CdMgP4Si2 in I-4, #82
functional: PBEsol+D3(BJ)
average volume per atom: 20 A^3/atom

MgSe3Zn2 in P31m, #157
functional: mBJ
electron effective mass: 0.22 mₑ

dizirconium carbide in C2/m, #12
functional: r2SCAN
average volume per atom: 17 A^3/atom

AlCW2 in P63/mmc, #194, -1.5% biaxial strain parallel to (10-10)
functional: PBEsol
softest optical mode frequency at q = 0 (negative if unstable): 59.13 cm⁻¹

AgCl6MnSc in P312, #149
functional: PBEsol
θD^el: 218.2 K

AlAs3Ga4N2 in C2, #5, under 12 GPa
functional: PBEsol
softest optical mode frequency at q = 0 (negative if unstable): 97.16 cm⁻¹

NbSbTa2 in Ama2, #40
functional: LDA
remark: doubtful: it includes the strain energy of another functional's geometry
enthalpy of formation: -0.2 eV/atom

Tl2PdHgF6 in C2/m
functional: r²SCAN+SOC
average volume per atom: 17 A^3/atom

ScInN2 in P-4m2, -0.75% uniaxial strain along [001]
functional: HSE06
calculated minimum direct band gap: 2.944 eV

Cs2H4Pd in P42/mnm, #136, uniaxial [001] strain of +3.6%
functional: optB88-vdW
average volume per atom: 24 A^3/atom

Se5Tl2 in I4/m, #87
functional: PBEsol
θD^el: 144.8 K

MnGa4 in Im-3m, at 4 GPa
functional: PBEsol+DMFT
largest screened d-shell local moment in the paramagnetic phase: 0.614 Bohr magnetons
largest equal-time local magnetic moment of any d shell: 1.969 Bohr magnetons
quasi-particle mass in units of the bare band mass: 1.653